DFT results

Task: estimate the r2SCAN-D4//ωB97X-D3(BJ) result for the gas-phase dissociation Ta(O)H(OiPr)2 → TaH(OiPr)2 + O (remark: not checked against measurements; a ground state's spin is unsure).
Answer: 0 K bond dissociation energy 8.53 eV

Q: What does CCSD(T)//ωB97X-D3(BJ) give for gas-phase WOCl2 fragmenting into WCl2 and atomic oxygen (remark: not checked against measurements; some of this molecule's thresholds have a large triples correction; a ground state's spin is unsure)?
A: The 0 K bond dissociation energy is 7.72 eV.

Q: What does B2GP-PLYP-D3(BJ)//ωB97X-D3(BJ) give for the gas-phase dissociation GeCl3(acac) → GeCl3 + acac (acac: acetylacetonato) (remark: not checked against measurements)?
A: The 0 K bond dissociation energy is 3.15 eV.

Q: What does r2SCAN-D4//ωB97X-D3(BJ) give for WF4(NH2) → WF4 + NH2 (gas phase) (remark: not checked against measurements)?
A: The 0 K bond dissociation energy is 3.68 eV.

Task: estimate the PBE0-D3(BJ)//ωB97X-D3(BJ) result for the gas-phase dissociation Ni(CO)2(PMe3) → Ni(CO)(PMe3) + CO (remark: not checked against measurements).
Answer: 0 K bond dissociation energy 1.58 eV

Task: estimate the PBE0-D3(BJ)//ωB97X-D3(BJ) result for the gas-phase dissociation MoCp(allyl)(CO) → MoCp(CO) + allyl (remark: not checked against measurements; a ground state's spin is unsure).
Answer: 0 K bond dissociation energy 3.31 eV

Q: What does CCSD(T)//ωB97X-D3(BJ) give for gas-phase HOCl fragmenting into ClO and atomic hydrogen (remark: not checked against measurements)?
A: The 0 K bond dissociation energy is 4.04 eV.

Task: estimate the PBE0-D3(BJ)//ωB97X-D3(BJ) result for gas-phase IF3 fragmenting into IF2 and atomic fluorine (remark: not checked against measurements).
Answer: 0 K bond dissociation energy 2.87 eV

Q: What does PBE0-D3(BJ)//ωB97X-D3(BJ) give for the gas-phase dissociation AsH2(NEtMe) → AsH2 + NEtMe (remark: not checked against measurements)?
A: The 0 K bond dissociation energy is 2.13 eV.

Q: What does r2SCAN-D4//ωB97X-D3(BJ) give for the gas-phase dissociation Et2O → OEt + C2H5 (parent molecule: diethyl ether) (remark: not checked against measurements; a structure keeps a stray imaginary mode)?
A: The 0 K bond dissociation energy is 3.18 eV.

Task: estimate the B2GP-PLYP-D3(BJ)//ωB97X-D3(BJ) result for the gas-phase dissociation ZrCp(OH)3 → Zr(OH)3 + Cp (remark: not checked against measurements).
Answer: 0 K bond dissociation energy 4.06 eV

Task: estimate the PBE0-D3(BJ)//ωB97X-D3(BJ) result for gas-phase WClBr4 fragmenting into WClBr3 and atomic bromine (remark: not checked against measurements).
Answer: 0 K bond dissociation energy 2.11 eV

Q: What does r2SCAN-D4//ωB97X-D3(BJ) give for the gas-phase dissociation acac → CH3CCHC(O)CH3 + O (parent molecule: the neutral radical of the acetylacetonato ligand) (remark: not checked against measurements)?
A: The 0 K bond dissociation energy is 5.47 eV.

Task: estimate the PBE0-D3(BJ)//ωB97X-D3(BJ) result for the fragmentation of NCl into nitrogen and chlorine atoms in the vapor phase (remark: not checked against measurements).
Answer: 0 K bond dissociation energy 3.00 eV

Q: What does B2GP-PLYP-D3(BJ)//ωB97X-D3(BJ) give for gas-phase Al(SiH3)Cl fragmenting into Al(SiH3) and atomic chlorine (remark: not checked against measurements)?
A: The 0 K bond dissociation energy is 3.80 eV.

Task: estimate the PBE0-D3(BJ)//ωB97X-D3(BJ) result for TaCl(NH2) → TaCl + NH2 (gas phase) (remark: not checked against measurements; a ground state's spin is unsure).
Answer: 0 K bond dissociation energy 4.65 eV